Calculated properties

crystal; space group; case; method; remark; result; observed
Au2WS4; I-42m; on the lattice of Ag2WS4; r2SCAN+rVV10; -; lowest optical phonon at the zone centre (negative if imaginary) 32.90 cm⁻¹; -
AlPdNiIn; F-43m; -; SevenNet-l3i5 (machine-learned potential); -; lowest optical phonon at the zone centre (negative if imaginary) 94.90 cm⁻¹; -
Mn5SbTe2; I4/mmm; -; r2SCAN+rVV10; doubtful: it relaxed to a cell whose proportions differ from the given one's by over 8%; lowest optical phonon at the zone centre (negative if imaginary) 57.49 cm⁻¹; -
ordered MgS0.5Se0.25Te0.25; P4mm; -; PET-MAD-S 1.6 (machine-learned potential); -; lowest optical phonon at the zone centre (negative if imaginary) 59.64 cm⁻¹; -
scheelite-type strontium molybdate; -; +4.5% biaxial strain in the (100) plane, other dimensions held; DFT (PBEsol); -; "lowest optical phonon at the zone centre (negative if imaginary) 86.61 cm⁻¹; mean electronic relative permittivity 3.510; long-wavelength refractive index (mean over directions) 1.873"; unstrained SrMoO4 (scheelite, I41/a): refractive index = 1.94 (single crystal)
LuSb2O4Cl; P4/mmm; +2.4% biaxial strain in the (100) plane, other dimensions held; r2SCAN meta-GGA; -; "lowest optical phonon at the zone centre (negative if imaginary) 58.09 cm⁻¹; mean electronic relative permittivity 5.380; long-wavelength refractive index (mean over directions) 2.320"; -
ordered CdS0.25Se0.75; Pm; -; Stillinger-Weber (force field); -; lowest optical phonon at the zone centre (negative if imaginary) 76.40 cm⁻¹; -
SrNiZnAl2; I4mm; -; r2SCAN meta-GGA; -; lowest optical phonon at the zone centre (negative if imaginary) 122.1 cm⁻¹; -
La2Co2PbSi; P4mm; on the lattice of La2Co2GeSi; DFT (PBEsol); -; lowest optical phonon at the zone centre (negative if imaginary) 78.63 cm⁻¹; -
K2BaSnI6; R3; -1.6% uniaxial strain along [11-20]; r2SCAN meta-GGA; -; lowest optical phonon at the zone centre (negative if imaginary) 27.58 cm⁻¹; -
A15 Cr3Ge; -; -1.5% biaxial strain in the (111) plane; HSE06 hybrid DFT; -; lowest optical phonon at the zone centre (negative if imaginary) 163.0 cm⁻¹; -
Rb2AcBiS4; P2/m; at 4 GPa; r2SCAN meta-GGA; -; "lowest optical phonon at the zone centre (negative if imaginary) 27.97 cm⁻¹; mean electronic relative permittivity 5.394; long-wavelength refractive index (mean over directions) 2.323"; -
molybdenum diarsenide (MoAs2); C2/m; +1.6% biaxial strain in the (001) plane; r2SCAN meta-GGA; -; lowest optical phonon at the zone centre (negative if imaginary) 139.7 cm⁻¹; -
PdAu4Sn; C2/m; +2.25% biaxial strain in the (010) plane; DFT (PBEsol); -; lowest optical phonon at the zone centre (negative if imaginary) 39.33 cm⁻¹; -
Cs5CuO2Te; P4/mmm; at 1.5 GPa; r2SCAN meta-GGA; -; lowest optical phonon at the zone centre (negative if imaginary) 34.07 cm⁻¹; -
gold(III) bromide (AuBr3); P-1; at 3 GPa; HSE06+D3; -; lowest optical phonon at the zone centre (negative if imaginary) 46.00 cm⁻¹; -